Computed values

At the DFT (r2SCAN) level, HfSF2 (P4/mmm) shows an a-axis lattice constant of 4.133 Å, a lattice parameter c of 4.836 Å, a calculated density of 4.995 g/cc and an avg. NN distance r_NN of 2.155 Å.